First-principles data

## a-HfO2 with a surface OH coverage of 6.7 per nm², reaction O-H* + ZrCp(NMe2)3 → O-Zr(C5H5)(NMe2)2* + HNMe2 (ZrCp(NMe2)3 = (cyclopentadienyl)tris(dimethylamido)zirconium) at a full inhibitor layer of (dimethylamino)trimethylsilane (bound by SiMe3(NMe2) + H* → SiC3H9* + C2H7N; 2.5 per nm²), less one molecule per cell,, 1.19 nm² cell
r2SCAN+rVV10 results
remark: an unconfirmed saddle; one patch of a glass that a learned potential made
transition-state Bader charge of the reacting H atom: 0.61 e
transition-state Bader charge of the reacting Zr atom: 2.31 e
transition-state Bader charge of the reacting N atom: -1.23 e

## hydroxylated monoclinic ZrO2(-111), with 4.5 bridging OH per nm², reaction [C6H5N]H* + Zr(NMe2)4 → [C6H5N]Zr(NMe2)3* + HNMe2 (Zr(NMe2)4 = tetrakis(dimethylamido)zirconium) at a full inhibitor layer of aniline (bound by aniline + OH* → C6H6N* + H2O; 2.3 per nm²), less one molecule per cell,, 1.33 nm² cell
r2SCAN+rVV10 results
transition-state Bader charge of the reacting H atom: 0.45 e
transition-state Bader charge of the reacting Zr atom: 2.49 e